Computed values

HSE06 predicts that orthorhombic Al1 Mn1 Sn1 (space group Pnma) (-0.8% (001) biaxial strain) has a volume of 15.0 Å³/atom.
PBEsol+D3(BJ) gives Mg2Sb2O7 (space group C2/m) a mean electronic relative permittivity of 3.442 and a long-wavelength refractive index (mean over directions) of 1.855.
r2SCAN predicts that rhombohedral H6 Mn1 Na3 (space group R3̄) (-2.4% (112̄0) biaxial strain) (remark: without LO-TO splitting) has a highest zone-center phonon of 1820 cm-1.
HSE06 gives monoclinic Mo6 Nb1 Ta1 Ti4 (space group Cm) a formation energy of -0.11 eV/atom.
PET-MAD-S 1.6 (machine-learned potential) gives KScIn2I5Cl (space group P1) a lowest optical phonon at the zone centre (negative if imaginary) of 23.49 cm⁻¹.
PET-MAD-S 1.6 (machine-learned potential) gives GaHCl (space group I4/mmm) a volume of 24.7 Å³/atom.
PBEsol gives rhombohedral Hg2 Se4 Te1 Zn3 (space group R3m) (+1% equibiaxial strain in (0001), other strain components zero) a lowest optical phonon at the zone centre (negative if imaginary) of 20.28 cm⁻¹.
r2SCAN predicts that YScV2O8 (space group I-4) has a lowest optical phonon at the zone centre (negative if imaginary) of 161.8 cm⁻¹, a mean electronic relative permittivity of 5.059, a long-wavelength refractive index (mean over directions) of 2.249 and a birefringence (extraordinary less ordinary index) of -0.127.
PBEsol gives IrPtCuGa (space group F-43m) (remark: without LO-TO splitting) a highest zone-center phonon of 215 cm-1.
PBEsol gives tetragonal Al2 Fe1 Mn1 (space group P4/mmm) (+2% equibiaxial strain in (100), other strain components zero) a lowest optical phonon at the zone centre (negative if imaginary) of 201.4 cm⁻¹.
TM gives orthorhombic Cr1 Ir1 Ru5 Ti1 (space group Amm2) (at a pressure of 8 GPa) a volume of 13.3 Å³/atom.
r2SCAN predicts that orthorhombic In1 N2 Sc1 (space group Pmmn) (-1% uniaxial deformation along [001]) (remark: without LO-TO splitting) has a highest zone-center phonon of 592 cm-1.